At the HSE06 level, NaV₃(PO₄)₃ (Ima2) shows a theoretical bandgap energy of 0.24 eV.

At the r2SCAN level, ScHfAl₄ (F4̄3m) shows a theoretical band gap with SOC of 0.00 eV.

At the r2SCAN+rVV10 level, Mn₂Ga₂S₅ (P3̄m1) shows a distance to the convex hull of 14 meV atom⁻¹, an E_coh per atom of 4.10 eV/atom and a volumetric mass density of 3.83 g/cm^3. Measurements on it find a density of 3.73 g/cm³ (trigonal).

At the r2SCAN level, ScTi2Pt2In3 (Amm2) shows a mean imaginary dielectric constant ε₂ due to interband transitions at wavelengths of 800 to 2500 nm of 42.